Simulation summary

With r²SCAN ΔSCF on r²SCAN+rVV10 geometries, we obtain for a Si atom (in C3H9Si; bonded to 3 C, and to O of the surface) of reacted SiMe3Cl (split into C3H9Si (on O) and Cl (on Zr)) on hydroxylated monoclinic ZrO2(-111) surface (4.5 bridging OH/nm²) (coverage = 0.75/nm2) (remark: not checked against measurements; other products may be lower) a Si 2p3/2 photoelectron line shift in binding energy, with Si coordinated to 3 C and one Cl in TMCS vapor set to zero of -0.91 eV, an initial-state part of the Si 2p3/2 shift (relative to Si bonded to 3 C and Cl in gaseous SiMe3Cl) of 0.05 eV and a final-state (screening) part of the Si 2p3/2 shift (relative to Si bonded to 3 C and Cl in gaseous SiMe3Cl) of -0.96 eV.

Calculations on an isolated pair of neutral H and Mg atoms (lowest electronic state found, spin-unrestricted) with scalar-relativistic r²SCAN yield a ⟨S**2⟩ at r = 0.25 Å of 0.76, a ⟨S**2⟩ at r = 0.3 Å of 0.76, a ⟨S**2⟩ at r = 0.35 Å of 0.76, a ⟨S**2⟩ at r = 0.4 Å of 0.76, a ⟨S**2⟩ at r = 0.45 Å of 0.76 and a ⟨S**2⟩ at r = 0.5 Å of 0.76.

With B2GP-PLYP-D3(BJ)//ωB97X-D3(BJ), we obtain for SbH2F → SbHF + H (gas phase) (remark: not checked against measurements) an energy required to break the bond at T = 0 K of 2.65 eV.

Calculations on the reaction Al(NH3)* + NH3(g) → Al(NH3)2* at a top Al atom (originally bonded to 3 F and 3 O) on fluorinated α-Al2O3(0001) with 10.2 F/nm² (reconstructed surface, 1.37 nm² cell) with rev-vdW-DF2//r²SCAN+rVV10 (remark: not checked against measurements; a state may be metastable; the starting site has a lower form; the surface has many rebuilt forms, and lower ones may exist) yield a reaction energy for uptake of the ligand of -0.96 eV.